Computed values

r2SCAN with a full core hole run on amorphous InGaZnO4 of low density (5.24 g/cm³), O atom (neighbours Zn at 1.83 Å (which has 3 O), Zn at 1.86 Å (4 O), Zn at 1.91 Å (4 O); 2.89 Å from the defect) at an O vacancy (charge +2; the missing O was bonded to 1 In, 1 Ga and 1 Zn; nearest metals Zn at 2.2 Å, Ga at 3.0 Å, Zn at 3.4 Å, In at 3.4 Å and Zn at 3.4 Å) (remark: such values missed their lab check; a learned potential made the glass; the structure isn't a minimum in HSE06; includes a lasting rearrangement of the glass) finished: E_onset(with defect) − E_onset(without defect) for the same atom's O K-edge absorption = -1.15 eV, centre-of-gravity shift of the O K-edge absorption spectrum with respect to the same atom in the defect-free cell = 0.01 eV
rev-vdW-DF2 run on clean Ru(0001) surface, band of the rock of CH3 bonded to C (mixed with the twist of CH2 bonded to C and Zn; wag of CH2 bonded to C and Zn; the 4th highest in wavenumber of 4 such; 2 modes per cell) at the reacting site before the step ZnEt* → Zn* + Et* (earlier: ZnEt2 dissociates at its bond to Et), 1.0 nm² per periodic cell (remark: not checked against measurements) finished: infrared intensity per cell for polarization perpendicular to the surface = 0.6 km/mol